At the r²SCAN level, trigonal SnSi$_5$C$_6$ [#156] shows a lattice parameter along the a axis of 3.159 angstrom, a length of lattice vector c of 15.59 angstrom, a density of 4.081 g/cm³ and a mean nearest-neighbour distance of 1.897 angstrom. At the r²SCAN level, monoclinic AuGeAs$_2$ [#12] (+2% biaxial strain parallel to (100)) shows a lattice parameter along the a axis of 11.27 angstrom, a b-axis length of 3.736 angstrom, a length of lattice vector c of 4.229 angstrom, a density of 8.332 g/cm³, a mean nearest-neighbour distance of 2.567 angstrom and a min. Au–1NN distance of 2.534 angstrom. According to r²SCAN, tetragonal SnGe$_2$ [#141] has a lattice parameter along the a axis of 4.226 angstrom, a length of lattice vector c of 18.01 angstrom, a density of 5.450 g/cm³ and a mean nearest-neighbour distance of 2.554 angstrom. At the r²SCAN level, monoclinic Ca$_3$SrGe$_4$ [#8] (uniaxially strained by +1% along [100]) shows a lattice parameter along the a axis of 9.335 angstrom, a b-axis length of 8.096 angstrom, a length of lattice vector c of 5.951 angstrom, a density of 4.001 g/cm³, a mean nearest-neighbour distance of 2.865 angstrom and a min. Ge–1NN distance of 2.580 angstrom. According to r²SCAN+D3(BJ), trigonal HgSbP [#156] has a lattice parameter along the a axis of 3.694 angstrom, a length of lattice vector c of 7.283 angstrom, a density of 6.817 g/cm³, a mean nearest-neighbour distance of 2.859 angstrom and an average distance from Sb to its 3 nearest neighbors of 2.565 angstrom. At the r²SCAN level, rhombohedral Cd$_3$MgS$_2$Se$_2$ [#160] shows a lattice parameter along the a axis of 4.206 angstrom, a length of lattice vector c of 41.37 angstrom, a density of 4.587 g/cm³, a mean nearest-neighbour distance of 2.563 angstrom, a min. S–1NN distance of 2.520 angstrom and a maximum first-shell bond length around sulfur of 2.562 angstrom. According to r²SCAN, rhombohedral PbBaS$_2$ [#166] has a lattice parameter along the a axis of 4.396 angstrom, a length of lattice vector c of 21.41 angstrom, a density of 5.683 g/cm³, a mean nearest-neighbour distance of 3.078 angstrom and an average distance from Ba to its 6 nearest neighbors of 3.152 angstrom. According to r²SCAN, rhombohedral Al$_2$La$_2$Se [#166] has a lattice parameter along the a axis of 4.388 angstrom, a length of lattice vector c of 24.27 angstrom, a density of 5.055 g/cm³ and a mean nearest-neighbour distance of 2.886 angstrom. According to HSE06, Rb2MnI4 [I4/mmm] (-1.5% biaxial strain in the (001) plane) has a lattice parameter along the a axis of 5.753 angstrom, a length of lattice vector c of 18.38 angstrom, a density of 4.005 g/cm³, a mean nearest-neighbour distance of 3.124 angstrom, a min. Rb–1NN distance of 3.700 angstrom and a maximum first-shell bond length around rubidium of 4.083 angstrom. At the r²SCAN level, trigonal AlGeP [#156] shows a lattice parameter along the a axis of 3.920 angstrom, a length of lattice vector c of 9.641 angstrom, a density of 3.380 g/cm³ and a mean nearest-neighbour distance of 2.379 angstrom. At the r²SCAN level, orthorhombic Mo$_3$NbTaTi [#35] shows a lattice parameter along the a axis of 3.216 angstrom, a b-axis length of 4.615 angstrom, a length of lattice vector c of 13.26 angstrom, a density of 10.29 g/cm³ and a mean nearest-neighbour distance of 2.719 angstrom. According to r²SCAN, rhombohedral Ba$_2$BN$_2$Cl [#166] has a lattice parameter along the a axis of 4.362 angstrom, a length of lattice vector c of 26.60 angstrom, a density of 3.964 g/cm³ and a mean nearest-neighbour distance of 2.119 angstrom. As measured, Ba2BN2Cl (cubic) has a density of 4.44 g/cm³ (173 K, calculated from X-ray cell). At the r²SCAN level, rhombohedral Hf$_3$CN [#160] shows a lattice parameter along the a axis of 3.260 angstrom, a length of lattice vector c of 23.41 angstrom, a density of 12.98 g/cm³ and a mean nearest-neighbour distance of 2.263 angstrom. According to HSE06, HgZn2CdSSe3 [Cm] (+0.75% biaxial strain in the (001) plane) has a lattice parameter along the a axis of 13.87 angstrom, a b-axis length of 4.147 angstrom, a length of lattice vector c of 7.156 angstrom, a density of 5.848 g/cm³, a mean nearest-neighbour distance of 2.478 angstrom and a min. Zn–1NN distance of 2.415 angstrom. According to HSE06, Ca3MoO6 [R-3] has a lattice parameter along the a axis of 9.334 angstrom, a length of lattice vector c of 10.95 angstrom, a density of 3.764 g/cm³ and a mean nearest-neighbour distance of 2.029 angstrom. According to GGA-PBEsol, Eu2PdPtGe6 [Amm2] has a lattice parameter along the a axis of 6.270 angstrom, a b-axis length of 6.281 angstrom, a length of lattice vector c of 9.957 angstrom, a density of 8.819 g/cm³, a mean nearest-neighbour distance of 2.609 angstrom and an average distance from Eu to its 17 nearest neighbors of 3.362 angstrom.